Simulation summary

[r2SCAN] CsSeO4 (I41/amd): heat of formation = -0.88 eV/atom
[LDA] Br2 Cl4 Li5 Na1 (C2/m, monoclinic): heat of formation = -2.02 eV/atom
[MACE-MPA-0 (machine-learned potential)] Ca1 Mn4 Se8 Zn1 (F-43m, cubic) (remark: not the ground state): heat of formation = -0.62 eV/atom
[PBEsol] Ru2B3 (P63/mmc): heat of formation = -0.36 eV/atom
[PBEsol] Ge2 Ni1 Pd1 (Pmn2_1, orthorhombic): heat of formation = -0.34 eV/atom
[PBE] ordered Sc0.6In0.4N (R-3m, rhombohedral) (remark: doubtful: it includes the strain energy of another functional's geometry): heat of formation = -1.04 eV/atom
[LDA] CsAlS2 (C2/c): heat of formation = -1.47 eV/atom
[MS2] Al1 As1 In2 N2 (Cm, monoclinic) (remark: doubtful: it includes the strain energy of another functional's geometry): heat of formation = -0.20 eV/atom
[PET-OMAD-S (machine-learned potential)] ordered AlP0.5As0.25Sb0.25 (Cm, monoclinic): heat of formation = -0.38 eV/atom
[LDA] ordered Al0.5In0.25Ga0.25Te0.5Se0.5 (C2, monoclinic) (remark: doubtful: it includes the strain energy of another functional's geometry): heat of formation = -0.32 eV/atom
[r2SCAN] Ir3 O8 Ru1 (Cmmm, orthorhombic) (remark: doubtful: it includes the strain energy of another functional's geometry): heat of formation = -1.02 eV/atom
[PBE] ordered NiGe0.5Si0.5 (P2_1/m, monoclinic) (remark: doubtful: it includes the strain energy of another functional's geometry): heat of formation = -0.39 eV/atom
[PET-OMat-S (machine-learned potential)] Ge1 P1 Te2 Ti1 (R3m, rhombohedral) (remark: doubtful: it includes the strain energy of another functional's geometry): heat of formation = -0.30 eV/atom
[MACE-MPA-0 (machine-learned potential)] NiP (nickel monophosphide) (Pbca, orthorhombic): heat of formation = -0.44 eV/atom
[MACE-MPA-0 (machine-learned potential)] Al4 Ga1 N6 Y1 (C2, monoclinic): heat of formation = -1.00 eV/atom
[RPBE] Rb2Pt3S4 (Fmmm): heat of formation = -0.70 eV/atom
[PET-OMat-S (machine-learned potential)] ordered ZnS0.6Se0.4 (R3m, rhombohedral): heat of formation = -0.76 eV/atom
[SCAN] CsGaS2-mC16 (remark: doubtful: it includes the strain energy of another functional's geometry): heat of formation = -1.26 eV/atom
[PBEsol] MnP-type nickel germanide (remark: doubtful: it includes the strain energy of another functional's geometry): heat of formation = -0.36 eV/atom
[PBE] Ruddlesden-Popper barium orthoplumbate (I4/mmm, tetragonal): heat of formation = -1.97 eV/atom
[SCAN] Ba3GeO5 (I4/mcm) (remark: doubtful: it includes the strain energy of another functional's geometry): heat of formation = -2.80 eV/atom
[PBE] In3 P1 Sb2 (I-4m2, tetragonal): heat of formation = -0.10 eV/atom
[PBEsol] ordered Ge0.5SiSn0.5C (Cm, monoclinic): heat of formation = 0.40 eV/atom
[PBE] Sn4GeC3 (P-43m): heat of formation = 0.79 eV/atom